DFT results

When Br$_{3}$KYb (space group Pm-3m) is calculated with PBEsol (remark: without LO-TO splitting), the highest Γ-point phonon frequency is 174 cm⁻¹. We ran BLYP on C$_{4}$NbW$_{2}$Zr (space group C2/m) and found that its cell volume per atom is 11.7 Å3/atom. When NbO$_{5}$V (space group Cc) (under uniaxial strain of +3% in the [010] direction) is calculated with PBEsol (remark: doubtful), the m$_{e}$* is 1.64 mₑ. When MgZnO2 (space group C2/m) is calculated with rigid-ion Morse (force field), the cell volume per atom is 9.3 Å3/atom. We ran PBEsol+SOC on B2 CoFe (space group Pm-3m) (under uniaxial strain of +1.6% in the [001] direction) and found that its density of states within about 0.2 eV of the Fermi energy is 0.824 states/eV per atom, its maximum spin magnetic moment on a single atom is 2.715 μB and its largest single-atom μ$_{orb}$ (magnitude) is 0.066 μB. When unstrained CoFe (ordered CsCl type, Pm-3m) is measured, the ordered moment is 3.05 μB (for Fe, approximate). We ran PBEsol on Ag$_{6}$Au$_{2}$P (space group Immm) (remark: without LO-TO splitting) and found that its highest Γ-point phonon frequency is 167 cm⁻¹. When MoNbW$_{6}$ (space group P4/mmm) is calculated with r2SCAN, the density of states within about 0.2 eV of the Fermi energy is 0.351 states/eV per atom. When Ge$_{4}$IrPd$_{2}$ (space group P-1) (under uniaxial strain of +2% in the [001] direction) is calculated with PBEsol (remark: doubtful: it relaxed to a cell whose proportions differ from the given one's by over 8%), the density of states within about 0.2 eV of the Fermi energy is 0.296 states/eV per atom, the energy difference ΔE with respect to the unstrained lattice is 3.827 meV/atom and the uniaxial stress (+ tensile, − compressive) is 3.840 GPa. We ran MACE-MPA-0 (machine-learned potential) on Au$_{7}$In$_{2}$Ni$_{2}$ (space group Immm) and found that its frequency of the lowest Γ-point optical mode (negative values denote imaginary frequencies) is 47.11 cm⁻¹. When Ge$_{11}$Sn (space group C222) (biaxial ε$_{∥}$ = -1%, (010) plane) is calculated with GFN1-xTB (tight binding), the cell volume per atom is 24.6 Å3/atom. We ran LDA on MgPd$_{2}$Pt (space group P4/mmm) and found that its density of states within about 0.2 eV of the Fermi energy is 1.012 states/eV per atom and its mean carrier speed at the Fermi energy is 3.669 10⁵ m/s. When Al$_{4}$CuNi$_{2}$ (space group I4/mmm) is calculated with PBEsol (remark: without LO-TO splitting), the highest Γ-point phonon frequency is 314 cm⁻¹. When GeAs2Te4 (space group R-3m) (-2% uniaxial strain along [11-20]) is calculated with HSE06, the computed E$_{gap}$ is 0.28 eV. We ran rev-vdW-DF2 on Bi$_{2}$S$_{4}$Sr (space group R-3m) and found that its cell volume per atom is 26.5 Å3/atom. We ran HSE06 on IrMn (space group P4/mmm) and found that its density of states within about 0.4 eV of the Fermi energy is 0.759 states/eV per atom, its spin polarisation near the Fermi level is -5.92 %, its G$_{H}$ is 83.82 GPa, its Young's modulus (Voigt–Reuss–Hill average) is 217.5 GPa, its maximum spin magnetic moment on a single atom is 4.203 μB and its ν$_{H}$ is 0.297. When F$_{6}$MgV (space group C2/m) (biaxial ε$_{∥}$ = +1%, (100) plane) is calculated with HSE06, the magnetic moment per atom is 0.12 μ_B/atom.